Simulation summary

amorphous SiO2 between Pt(111) electrodes, Si atom (bonded to 4 O at 1.61 to 1.62 Å; 4.3 Å into the amorphous SiO2 from the electrode's outer plane) in a stack by LAK ΔSCF on r2SCAN geometries (remark: atoms' shifts narrowly missed their lab check; one small model of the interface; the stack has a lower, rebuilt form; the shift's zero is unsure by a few tenths of an eV; the frozen core made Si's shifts 12% too large in test molecules) → core-level Si 2p binding-energy shift (relative to the mean line 3 to 5.5 Å from the metal in the amorphous SiO2) 0.35 eV
4H-SiC (space group P63mc), N on C's site next to Si on C's site, 4H polytype, charge -1, on the C site with 4 Si at 1.89 Å and the C site with 4 Si at 1.88 to 1.90 Å, atom: Si with 4 Si at 2.16 to 2.21 Å, part of the defect by HSE06 ΔSCF on r2SCAN geometries (remark: such values missed their lab check; the frozen core may make Si's shifts 10 to 20% too large) → core-level Si 2p binding-energy shift (relative to the mean over Si's sites in the perfect crystal) -3.41 eV
m-phase HfO2(001) on an amorphous SiO2 layer, Si atom (bonded to 4 O at 1.61 to 1.65 Å; 2.6 Å from the defect's centre; 1.2 Å into the amorphous SiO2 from the interface) at an O vacancy (charge +2; 0.6 Å into the amorphous SiO2 from the interface) in a stack by PBEsol ΔSCF on HSE06 geometries (remark: atoms' shifts narrowly missed their lab check; one small model of the interface; the frozen core made Si's shifts 12% too large in test molecules) → core-level Si 2p binding-energy shift (relative to the mean line inside the amorphous SiO2 without the defect) 0.27 eV, initial-state part of the Si 2p shift (relative to the mean line inside the amorphous SiO2 without the defect) 0.76 eV, final-state (screening) part of the Si 2p shift (relative to the mean line inside the amorphous SiO2 without the defect) -0.49 eV
Si0.75Ge0.25 biaxially strained to match the underlying Si(001) substrate, Si atom (bonded to 3 Si at 2.34 to 2.43 Å; 2.1 Å from the defect's centre; 7.6 Å into the Si0.75Ge0.25 from the other interface) at a Si vacancy (charge -2; 7.6 Å into the Si0.75Ge0.25 from the interface) in a stack by HSE06 ΔSCF (remark: atoms' shifts narrowly missed their lab check; one small model of the interface; the frozen core made Si's shifts 12% too large in test molecules) → core-level Si 2p binding-energy shift (relative to the mean line inside the Si0.75Ge0.25 without the defect) -0.91 eV
SiO2 on InGaZnO4 (both amorphous), Si atom (bonded to 3 O at 1.58 to 1.69 Å and 1 F at 1.61 Å; bonded to the added F; 0.3 Å into the amorphous SiO2 from the interface) at an O vacancy with added H and F (charge +2; 0.3 Å into the amorphous InGaZnO4 from the interface) in a stack by r2SCAN ΔSCF on HSE06 geometries (remark: atoms' shifts narrowly missed their lab check; one small model of the interface; includes a wider rearrangement of the stack; the frozen core made Si's shifts 12% too large in test molecules) → core-level Si 2p binding-energy shift (relative to the same atom without the defect) 1.52 eV
SiO2 on 4H-SiC(11-20), Si atom (bonded to 3 C at 1.82 to 1.84 Å; 2.1 Å from the defect's centre; 6.9 Å into the 4H-SiC from the interface) at a C vacancy (charge +2; 6.9 Å into the 4H-SiC from the interface) in a stack by HSE06 ΔSCF (remark: atoms' shifts narrowly missed their lab check; one small model of the interface; the frozen core made Si's shifts 12% too large in test molecules) → core-level Si 2p binding-energy shift (relative to the mean line inside the 4H-SiC without the defect) 1.11 eV
SiO2 on diamond(111), Si atom (bonded to 4 O at 1.60 to 1.62 Å; 4.4 Å into the amorphous SiO2 from the interface) in a stack by HSE06 ΔSCF (remark: atoms' shifts narrowly missed their lab check; one small model of the interface; the frozen core made Si's shifts 12% too large in test molecules) → core-level Si 2p binding-energy shift (relative to the mean line inside the amorphous SiO2) -0.15 eV
HfO2/SiO2 gate stack on Si0.75Ge0.25(001) biaxially strained to Si, Si atom (bonded to 1 H at 1.48 Å, 2 Si at 2.35 Å and 1 Ge at 2.39 Å; bonded to the added H; 1.5 Å into the Si0.75Ge0.25 from the Si0.75Ge0.25/SiO2 interface at the channel's upper face) at a Si vacancy with added 2 H (charge 0; 2.5 Å into the Si0.75Ge0.25 from the Si0.75Ge0.25/SiO2 interface at the channel's upper face) in a stack by PBEsol ΔSCF on HSE06 geometries (remark: atoms' shifts narrowly missed their lab check; one small model of the interface; the alloy is an ordered stand-in; the frozen core made Si's shifts 12% too large in test molecules) → core-level Si 2p binding-energy shift (relative to the same atom without the defect) -0.18 eV, initial-state part of the Si 2p shift (relative to the same atom without the defect) -0.35 eV, final-state (screening) part of the Si 2p shift (relative to the same atom without the defect) 0.17 eV
SiO2 film on Si3N4, Si atom (bonded to 1 O at 1.64 Å and 3 N at 1.75 to 1.78 Å; 3.6 Å from the defect's centre; 1.6 Å into the amorphous Si3N4 from the interface) at an N vacancy with added Cl (charge +2; 1.9 Å into the amorphous SiO2 from the interface) in a stack by HSE06 ΔSCF (remark: atoms' shifts narrowly missed their lab check; one small model of the interface; atoms move off their sites; the frozen core made Si's shifts 12% too large in test molecules) → core-level Si 2p binding-energy shift (relative to the mean line inside the amorphous Si3N4 without the defect) 2.02 eV
SiO2 on Si0.5Ge0.5(001) strained to Si, Si atom (bonded to 1 O at 1.66 Å, 2 Si at 2.36 to 2.61 Å and 1 Ge at 2.40 Å; 1.4 Å from the defect's centre; 0.8 Å into the Si0.5Ge0.5 from the interface) at an O vacancy (charge 0; 0.4 Å into the Si0.5Ge0.5 from the interface) in a stack by r2SCAN ΔSCF on HSE06 geometries (remark: atoms' shifts narrowly missed their lab check; one small model of the interface; the alloy is an ordered stand-in; the frozen core made Si's shifts 12% too large in test molecules) → core-level Si 2p binding-energy shift (relative to the mean line inside the Si0.5Ge0.5 without the defect) 1.15 eV
Si0.5Ge0.5 biaxially strained to match the underlying Si(001) substrate, Si atom (bonded to 4 Si at 2.34 to 2.60 Å; 2.1 Å from the defect's centre; 7.7 Å into the Si0.5Ge0.5 from the other interface) at a Ge vacancy (charge -2; 7.8 Å into the Si0.5Ge0.5 from the interface) in a stack by r2SCAN ΔSCF on HSE06 geometries (remark: atoms' shifts narrowly missed their lab check; one small model of the interface; the frozen core made Si's shifts 12% too large in test molecules) → core-level Si 2p binding-energy shift (relative to the same atom without the defect) -0.70 eV
Si3N4/Al0.25Ga0.75N stack with interfaces on the polar Al0.25Ga0.75N faces, Si atom (bonded to 4 N at 1.71 to 1.78 Å; 3.4 Å from the defect's centre; 3.2 Å into the amorphous Si3N4 from the interface at the N face (000-1) of Al0.25Ga0.75N) at an N vacancy (charge +3; 4.0 Å into the amorphous Si3N4 from the interface at the N face (000-1) of Al0.25Ga0.75N) in a stack by HSE06 ΔSCF (remark: atoms' shifts narrowly missed their lab check; one small model of the interface; the frozen core made Si's shifts 12% too large in test molecules) → core-level Si 2p binding-energy shift (relative to the same atom without the defect) 1.75 eV
Si(001) with an overlayer of Si4O5N2, Si atom (bonded to 3 Si at 2.37 to 2.45 Å; 3.2 Å from the defect's centre; 0.8 Å into the Si from the interface) at an O vacancy with added F (charge -1; 2.1 Å into the amorphous Si4O5N2 from the interface) in a stack by PBEsol ΔSCF on HSE06 geometries (remark: atoms' shifts narrowly missed their lab check; one small model of the interface; the frozen core made Si's shifts 12% too large in test molecules) → core-level Si 2p binding-energy shift (relative to the mean line inside the Si without the defect) -1.12 eV, initial-state part of the Si 2p shift (relative to the mean line inside the Si without the defect) -1.05 eV, final-state (screening) part of the Si 2p shift (relative to the mean line inside the Si without the defect) -0.07 eV
SiO2 on Si0.75Ge0.25(110) pseudomorphic to Si, Si atom (bonded to 1 P at 2.34 Å, 2 Si at 2.35 to 2.36 Å and 1 Ge at 2.45 Å; bonded to the added P; 0.8 Å into the Si0.75Ge0.25 from the interface) at a Si dangling bond (backed by two O and one Si) with P in place of the Si (charge 0; 1.5 Å into the amorphous SiO2 from the interface) in a stack by HSE06 ΔSCF (remark: atoms' shifts narrowly missed their lab check; one small model of the interface; the frozen core made Si's shifts 12% too large in test molecules) → core-level Si 2p binding-energy shift (relative to the same atom without the defect) 0.09 eV
Si(110) with an overlayer of SiO2, Si atom (bonded to 3 O at 1.62 to 1.63 Å and 1 Si at 2.55 Å; 1.3 Å from the defect's centre; 5.3 Å into the amorphous SiO2 from the other interface) at an O vacancy (charge 0; 5.5 Å into the amorphous SiO2 from the interface) in a stack by HSE06 ΔSCF (remark: atoms' shifts narrowly missed their lab check; one small model of the interface; the frozen core made Si's shifts 12% too large in test molecules; includes this model's interface dipole) → core-level Si 2p binding-energy shift (relative to the mean line inside the Si without the defect) 3.50 eV
ZrO2 on SiO2 (both amorphous), Si atom (bonded to 3 O at 1.66 to 1.70 Å and 1 Zr at 2.88 Å; 1.4 Å from the defect's centre; 0.9 Å into the amorphous SiO2 from the interface) at an O vacancy (charge 0; 0.3 Å into the amorphous ZrO2 from the interface) in a stack by PBEsol ΔSCF on HSE06 geometries (remark: atoms' shifts narrowly missed their lab check; one small model of the interface; the frozen core made Si's shifts 12% too large in test molecules) → core-level Si 2p binding-energy shift (relative to the same atom without the defect) -1.28 eV, initial-state part of the Si 2p shift (relative to the same atom without the defect) -0.76 eV, final-state (screening) part of the Si 2p shift (relative to the same atom without the defect) -0.52 eV